hydrogenated amorphous silicon, with 10% H (modelled as H12Si108), reaction Si-Si + H2O → Si-OH + H-Si of one molecule with one Si-Si bond, at one 2.34 Å bond picked as typical, with the attacked Si bonded to 4 Si, and the leaving Si to 4 Si at angles of 106°, 106° and 109° to the bond by r2SCAN on r2SCAN+rVV10 geometries (remark: barely checked against measurements; a learned potential made the glass; other bonds change too; probably about 0.2 eV too low, to judge by coupled cluster on molecules; the highest of 2 saddles; a higher saddle may lie on the way) => activation barrier (from the molecule's lowest state beside the bond) 0.90 eV
H-terminated Ge(110), reaction SiCl2(g) + H* → SiHCl2* (insertion in a surface bond) at a surface Ge atom, 1.36 nm² supercell by ωB97M-V//r2SCAN+rVV10 (remark: not checked against measurements) => activation barrier (from the adsorbed state) 0.82 eV, transition-state energy (relative to the separated reactants) 0.40 eV, reverse barrier 2.29 eV
Si(100)-(2×1), with one Cl on each dimer atom, etch step (*Ge)(*Si)(*SiCl)SiCl + HCl(g) → (*Si)(*SiCl)SiCl2 + *GeH (HCl breaking the Si-Ge back bond; Ge in place of one of the site's Si neighbours), 1.18 nm² cell by rev-vdW-DF2//r2SCAN+rVV10 (remark: r2SCAN+rVV10 missed its lab check on barriers) => activation barrier (from the adsorbed state) 1.52 eV, transition-state energy (relative to the separated reactants) 1.37 eV, reverse barrier 1.08 eV, overall barrier (largest rise from any state to a later one) 1.52 eV
amorphous SiO2 with an OH coverage of 4.1 nm⁻², etch step (*O)3Si(OH) + HF(g) + NH3(g) → (*O)3SiF + H2O(g) + NH3(g) (HF replacing OH, with NH3 as the proton's relay), one Si at the site coordinated before the step to O at 1.60, 1.63, 1.64 and 1.64 Å, 1.45 nm² simulation cell by rev-vdW-DF2//r2SCAN+rVV10 (remark: r2SCAN+rVV10 missed its lab check on barriers; a higher saddle may lie on the way; one patch of a glass that a learned potential made; one site of one small amorphous model; the surface is metastable, as it has a lower form) => activation barrier (from the adsorbed state) 0.99 eV, transition-state energy (relative to the separated reactants) -0.83 eV, reverse barrier (from an intermediate) 0.31 eV, overall barrier (largest rise from any state to a later one, desorption included) 1.59 eV
AlN(0001) with θ(NH2) = 0.75 and θ(NH3) = 0.25 per top-layer Al atom, reaction N-H* + Ru(dmbd)(CO)3 → N-Ru(CO)3(dmbd·H)* (Ru(dmbd)(CO)3 = tricarbonyl(2,3-dimethylbutadiene)ruthenium), surface cell area 1.00 nm² by optB88-vdW//r2SCAN+rVV10 (remark: r2SCAN+rVV10 missed its lab check on barriers; the polar slab has an unscreened field) => activation barrier (from the adsorbed state) 2.57 eV, transition-state energy (relative to the separated reactants) 1.77 eV
otherwise H-covered Si0.5Ge0.5(001)-2×1, strained to the lattice of Si (−2.0%), reaction SiHCl3(g) → SiHCl2* + Cl* (dissociative adsorption) at the two atoms of one dimer (bare Ge and bare Ge), 2.36 nm² cell by r2SCAN+rVV10 (remark: this method missed its lab check on barriers; one random arrangement of the alloy) => activation barrier (from the adsorbed state) 0.45 eV, transition-state energy (relative to the separated reactants) 0.01 eV, reverse barrier 1.64 eV, overall barrier (largest rise from any state to a later one) 0.45 eV
beta-Si3N4 (0001) surface, 6.0 NH2/nm² + 6.0 NH/nm², reaction N-HfCl3* + NH3 + NH3 → N-HfCl2(NH2)* + NH3·HCl (co-reactant's ligand exchange; following N-H* + HfCl4 → N-HfCl3* + HCl; the grafted Hf is bonded to one N and three NH2 of the surface), 1.50 nm² supercell by HSE06-D3(BJ)//r2SCAN+rVV10 (remark: r2SCAN+rVV10 missed its lab check on barriers) => activation barrier (from the adsorbed state) 0.62 eV, transition-state energy (relative to the separated reactants) -0.33 eV, reverse barrier (from an intermediate) 0.47 eV
amorphous Ta2O5 with 4.7 OH/nm², reaction MoCl5 → MoCl4* + Cl* at a full inhibitor layer of aniline (bound by aniline + OH* → C6H6N* + H2O; 3.9 per nm²), surface cell area 1.27 nm² by rev-vdW-DF2//r2SCAN+rVV10 (remark: not checked against measurements; from a constrained structure, not a true saddle; its electronic state is in doubt; one patch of a glass that a learned potential made; the adsorbed precursor is ionized, so this holds only at about one per cell; the constraint may raise the top; the slab has a lower form) => activation barrier (from the adsorbed state) 2.38 eV
bare β-Ga2O3(010), reaction HfCl4 → HfCl3* + Cl* (dissociative adsorption), 1.37 nm² cell by r2SCAN+rVV10 (remark: this method missed its lab check on barriers) => activation barrier (from the adsorbed state) 0.18 eV, transition-state energy (relative to the separated reactants) -3.71 eV, reverse barrier 0.37 eV
Br-covered RuAl(110) (1.0 Br/nm² on the terrace), etch step *Al + *Br → AlBr(g) (the Al is an adatom, and takes Br from the terrace), 1.00 nm² supercell by rev-vdW-DF2//r2SCAN+rVV10 (remark: not checked against measurements; its electronic state is in doubt; r2SCAN+rVV10's magnetism here may be an artefact) => activation barrier 0.52 eV, reverse barrier (from the adsorbed products) 0.46 eV, overall barrier (largest rise from any state to a later one, desorption included) 3.07 eV
H-passivated Si(001)-2×1, except at the reaction site, with a single Sb atom in the closest non-bonded top-layer site of the same type, reaction Si2H6(g) → SiH3* + SiH3* (dissociative adsorption) at the two atoms of one dimer (bare Si and bare Si), H-free Sb, 2.36 nm² cell by HSE06-D3(BJ)//r2SCAN+rVV10 (remark: r2SCAN+rVV10 missed its lab check on barriers) => activation barrier (from the adsorbed state) 0.59 eV, transition-state energy (relative to the separated reactants) -0.09 eV, reverse barrier 2.81 eV, overall barrier (largest rise from any state to a later one) 0.59 eV
amorphous Al2O3 with 7.2 OH per nm², reaction AsH3 → AsH2* + H*, 1.11 nm² cell by r2SCAN+rVV10 (remark: this method missed its lab check on barriers; one patch of a glass that a learned potential made; the slab has a lower form) => activation barrier (from the adsorbed state) 2.05 eV, transition-state energy (relative to the separated reactants) 1.64 eV
amorphous InGaZnO4 with 6.9 OH/nm², reaction O-SnBr3* + H2O → O-SnBr2(OH)* + HBr (co-reactant's ligand exchange; following O-H* + SnBr4 → O-SnBr3* + HBr; the grafted Sn is bonded to two O of the surface), 1.16 nm² supercell by r2SCAN+rVV10 (remark: this method missed its lab check on barriers; a lower path may exist; one patch of a glass that a learned potential made; the barrier may be largely the molecule's release from another site; the saddle may be that of another motion) => activation barrier (from the adsorbed state) 1.73 eV, transition-state energy (relative to the separated reactants) 0.64 eV, reverse barrier (from an intermediate) 0.35 eV, overall barrier (largest rise from any state to a later one, desorption included) 2.13 eV
clean copper (111) surface, reaction [C4H9O3P]H* + MoCl5 → [C4H9O3P]MoCl4* + HCl at a full inhibitor layer of butylphosphonic acid (bound by BuPO3H2 → PC4H10O3* + ½ H2; 5.4 per nm²), surface cell area 1.48 nm² by r2SCAN+rVV10 (remark: not checked against measurements; from a constrained structure, not a true saddle; the adsorbed precursor is ionized, so this holds only at about one per cell) => activation barrier (from the adsorbed state) 3.50 eV
clean molybdenum (110) surface, reaction EtOH → OEt* + H* (by O-H scission; EtOH = ethanol), surface cell area 1.12 nm² by RPBE//r2SCAN+rVV10 (remark: r2SCAN+rVV10 missed its lab check on barriers) => activation barrier (from the adsorbed state) 0.29 eV, transition-state energy (relative to the separated reactants) 0.16 eV
bare GaAs(110), reaction MoO2Cl2 → MoO2Cl* + Cl* (dissociative adsorption), 1.35 nm² cell by rev-vdW-DF2//r2SCAN+rVV10 (remark: r2SCAN+rVV10 missed its lab check on barriers) => activation barrier (from the adsorbed state) 0.27 eV, transition-state energy (relative to the separated reactants) -0.93 eV, reverse barrier 0.58 eV
Na2Si2O5 glass, reaction Na-O + H2O → Na-OH + H-O of one molecule with one Na-O bond, attack at Na in 6-fold O coordination, breaking a typical 2.2 Å bond to O, which has 1 Si and 3 Na nearest neighbors and bond angles of 93°, 103° and 124° with that bond by rev-vdW-DF2 on r2SCAN+rVV10 geometries (remark: barely checked against measurements; a learned potential made the glass; other bonds change too; probably about 0.2 eV too low, to judge by coupled cluster on molecules; the search is unsure in glasses with a metal; includes the molecule's move from another atom, where it may react more easily; the attacked bond doesn't fully break) => activation barrier (from the molecule's lowest state beside the bond) 1.26 eV
hydrogen-terminated Si(001)-2×1 surface, in-plane strain −1.5% (positive = tensile), reaction Sn (second layer) + Si (top layer) → Sn (top layer) + Si (second layer) (direct exchange between the top two layers; the two bonded atoms swap places directly, with no adatom or vacancy to help), 2.29 nm² supercell by RPBE//r2SCAN+rVV10 (remark: not checked against measurements) => activation barrier 2.53 eV, reverse barrier 2.59 eV
otherwise H-covered GaN(0001), reaction NH3(g) + CH3* → NH2* + CH4(g) (exchange with a surface group; the molecule's H atom bonds to the surface group's C atom, and the rest of the molecule stays on the surface) at a surface B atom next to Ga, H on three top atoms in four, a neighbouring Ga bears H, 1.05 nm² cell by rev-vdW-DF2//r2SCAN+rVV10 (remark: not checked against measurements) => activation barrier (from the adsorbed state) 1.85 eV, transition-state energy (relative to the separated reactants) 0.14 eV, reverse barrier (from the adsorbed products) 1.19 eV
bare a-HfO2, reaction Hf(NEtMe)4 → Hf(NEtMe)3* + NEtMe* (Hf(NEtMe)4 = tetrakis(ethylmethylamido)hafnium), surface cell area 1.19 nm² by optB88-vdW//r2SCAN+rVV10 (remark: r2SCAN+rVV10 missed its lab check on barriers; crowded by its periodic images; one patch of a glass that a learned potential made; the adsorbed molecule has a nearly broken bond) => activation barrier (from the adsorbed state) 0.35 eV
pristine (100) surface of TiN, reaction Mo(MeCp)(CO)2(NO) → Mo(MeCp)(CO)2* + NO* (Mo(MeCp)(CO)2(NO) = dicarbonyl(methylcyclopentadienyl)(nitrosyl)molybdenum), surface cell area 1.16 nm² by rev-vdW-DF2//r2SCAN+rVV10 (remark: r2SCAN+rVV10 missed its lab check on barriers; a structure isn't fully relaxed) => activation barrier (from the adsorbed state) 1.66 eV, transition-state energy (relative to the separated reactants) -0.62 eV
adsorbate-free W(110), reaction SiHMe3 → SiMe3* + H* (dissociative adsorption), 1.13 nm² supercell by r2SCAN+rVV10 (remark: this method missed its lab check on barriers; no saddle was found) => activation barrier (from the start of the path) 0.00 eV
clean silicon (001) surface with a 2×1 reconstruction, reaction SiH3CH3(g) → SiH2CH3* + H* (dissociative adsorption; SiH2CH3 goes to the Si atom and H to the Ga atom) at the two atoms of one dimer (bare Si and bare Ga), 2.36 nm² supercell by rev-vdW-DF2//r2SCAN+rVV10 (remark: r2SCAN+rVV10 missed its lab check on barriers; a lower path may exist) => activation barrier (from the adsorbed state) 0.72 eV, transition-state energy (relative to the separated reactants) 0.24 eV, reverse barrier 1.47 eV, overall barrier (largest rise from any state to a later one) 0.72 eV
hydroxylated bixbyite In2O3(111) with 3.4 bridging OH/nm², reaction O-H* + Si2Cl6 → O-Si(SiCl3)Cl2* + HCl (first ligand exchange; SiCl3 = trichlorosilyl), 1.78 nm² supercell by ωB97M-V//r2SCAN+rVV10 (remark: r2SCAN+rVV10 missed its lab check on barriers; other bonds change too) => activation barrier (from the adsorbed state) 0.61 eV, transition-state energy (relative to the separated reactants) -1.07 eV, overall barrier (largest rise from any state to a later one, desorption included) 0.61 eV